| formula | space group | system | theory | electron work function [eV] |
|---|---|---|---|---|
| VSiC2 | P3m1 | (11-20) surface, 4.7 Å film | r2SCAN meta-GGA | 4.61 |